Computed values

[r2SCAN meta-GGA] Sn4Ge10SiC (No. 1), -0.75% isotropic strain within the (001) plane: atomic volume = 23.5 Å³ per atom
[r2SCAN meta-GGA] Ru6In5Sn (No. 65): atomic volume = 16.5 Å³ per atom